First-principles data

MACE-MPA-0 (machine-learned potential) run on In2GaP3 [Cm], P1 order finished: energy relative to the ordered Imm2 structure = 8.713 meV atom⁻¹
DFT-r2SCAN run on monoclinic ScInAlN₃ (scandium indium aluminum nitride) [C2/m, monoclinic] (remark: doubtful: it includes the strain energy of another functional's geometry) finished: energy relative to the ordered Imm2 structure = -8.476 meV atom⁻¹
DFT-PBEsol run on orthorhombic TiVW₂N₂ (titanium vanadium tungsten nitride) [C222, orthorhombic] (remark: doubtful: it includes the strain energy of another functional's geometry) finished: energy relative to the ordered Imm2 structure = -3.525 meV atom⁻¹
DFT-PBE run on monoclinic B₃As₂Sb [Cc, monoclinic] finished: energy relative to the ordered Imm2 structure = -2.389 meV atom⁻¹